| Formula | System | Functional | Remark | d<sub>short</sub>(Mo-H) of the reacting pairs at the TS [Å] | Longer forming-or-breaking Mo-H distance at the TS [Å] | Reacting Mo-Mo distance at the TS [Å] |
|---|---|---|---|---|---|---|
| clean (110) surface of molybdenum | reaction MoCp2H2 → MoH(C5H5)2* + H* (MoCp2H2 = bis(cyclopentadienyl)dihydridomolybdenum) at a full inhibitor layer of acetic acid (bound by AcOH → C2H3O* + O* + ½ H2; 3.9 per nm²), less one molecule per cell,, 1.54 nm² cell | r²SCAN+rVV10 | an unconfirmed saddle; the inhibitors move aside, over an unknown barrier | 1.81 | 2.31 | 3.08 |